At the r2SCAN+rVV10 with HSE06 band edges level, R-3m YOF(0001) on P63mc ZnO(0001)A shows a valence band offset of YOF with respect to ZnO of -0.0968 eV and a conduction band offset of YOF with respect to ZnO of 4.04 eV.
According to r2SCAN+rVV10, β-NaFeO2-type lithium gallate (100) covered by palladium(111) has a metal–substrate distance of 2.06 Å.